formula, symmetry, theory, result
CaAgBi2, P4/nmm, GGA-PBEsol, density of states within about 0.2 eV of the Fermi level 0.483 states/eV per atom; shear modulus (Hill average) 19.63 GPa; Young's modulus (Hill average) 52.18 GPa; elastic constant C11 80.12 GPa; elastic constant C12 45.74 GPa; elastic constant C13 35.16 GPa
Ba2 F1 Lu1 O3, #129, SevenNet-l3i5 (machine-learned potential), volume 18.5 Å³/atom